Calculated properties

Within LDA, RuPtP (F4̄3m) (remark: without LO-TO splitting) is found to have a maximum zone-center phonon frequency (no LO-TO splitting) of 332 cm-1. Hg₂SnSiAs₄ (I4̄) was studied in r²SCAN, where its mean atomic volume equals 26.2 Å³ per atom. Within AM05, V₃Al (P4/mmm) is found to have a mean atomic volume of 13.5 Å³ per atom. NaHS (I4/m) (-1.2% biaxial strain in the (001) plane) was studied in SevenNet-0 (machine-learned potential), where its mean atomic volume equals 18.4 Å³ per atom. W2Al2S3O5 (P1) was studied in GGA-PBEsol, where its longitudinal acoustic velocity (polycrystalline average) equals 5.885 km s⁻¹, its polycrystalline transverse sound velocity equals 3.149 km s⁻¹ and its Debye temperature Θ_D from the average sound velocity equals 444.7 K. ZrCuAg (I4mm) was studied in PET-OMAD-S (machine-learned potential), where its C11 equals 126.8 GPa, its C12 equals 132.6 GPa, its C13 equals 109.0 GPa, its C33 equals 181.1 GPa and its C44 equals 57.91 GPa. Within r²SCAN, PtCo3 (Pm-3m) is found to have a net magnetization of 1.58 μ_B/atom. Within HISS, AgZnAsO₄ (I4̄) (+1.5% (001) biaxial strain, out-of-plane dimension fixed) is found to have a calculated band gap E_g of 3.78 eV. Within GGA-PBEsol, Sr₂Fe₂OS₂Cl₂ (I4/mmm) (-1% uniaxial deformation along [001]) (remark: without LO-TO splitting) is found to have a maximum zone-center phonon frequency (no LO-TO splitting) of 350 cm-1. Ba₂Zn (I4/mcm) was studied in r²SCAN, where its electrical resistivity at 300 K equals 63.9 μΩ·cm. Within GGA-PBEsol, V₂MoFe (F4̄3m) is found to have a lowest optical phonon frequency at Γ (imaginary shown as negative) of 220.6 cm-1. SrCaO₄ (C2) was studied in MACE-MPA-0 (machine-learned potential), where its lowest optical phonon frequency at Γ (imaginary shown as negative) equals 118.3 cm-1. Within GGA-PBEsol, MgGeF₆ (Fm3̄m) is found to have a bulk modulus B_0 of 82 GPa. Within HSE, CsKPdI₂Cl₂ (P2/m) is found to have a maximum zone-centre phonon frequency ω_max of the modelled cell of 315.1 cm-1. TiNb₅ (P6̄m2) was studied in r²SCAN, where its formation enthalpy equals 0.16 eV per atom. Mg₃ZnO₄ (Pmmm) (16 GPa) was studied in HSE, where its calculated band gap E_g equals 5.42 eV. Within AM05, Sr₂Al₃Ge (Pmm2) is found to have a formation enthalpy of -0.30 eV per atom. Within GGA-PBEsol, La₆GaFeO₂ (Fm3̄m) (remark: not the ground state) is found to have a formation enthalpy of -1.15 eV per atom. Al₃AsSb₂ (Imm2) was studied in mBJ, where its reciprocal of the direction-averaged inverse hole effective mass equals 0.261 m₀. La₂HfZrO₇ (Cm) (15 GPa) was studied in DD-PBE0, where its calculated band gap E_g equals 4.99 eV. Mo₂TiSi₃ (Amm2) (+1.5% strain along the [010] axis, no transverse cell relaxation) was studied in MS-PBEl, where its electronic DOS in a window of about ±0.2 eV centered on the Fermi energy equals 0.149 states/eV per atom, its strain energy equals 3.344 meV atom⁻¹ and its stress along the uniaxial loading direction (positive for tension) equals 5.299 GPa. Ba₂As (I4/mmm) was studied in HSE03, where its electronic DOS in a window of about ±0.2 eV centered on the Fermi energy equals 0.435 states/eV per atom. 3C-AlN (-3% uniaxial deformation along [110]) was studied in r²SCAN, where its lowest optical phonon frequency at Γ (imaginary shown as negative) equals 664.3 cm-1, its average high-frequency dielectric constant equals 4.239 and its static refractive index n(0) averaged over directions equals 2.059. Experiment gives unstrained AlN (P63mc) a refractive index of 2.15 (infrared). Experiment gives unstrained AlN (zinc blende, F-43m) an electronic permittivity of 4.2. Within PBEsol+SOC, BaRhCoP₂ (I4̄m2) (constrained to the BaRhCoAs₂ lattice) is found to have a net magnetization of 0.14 μ_B/atom.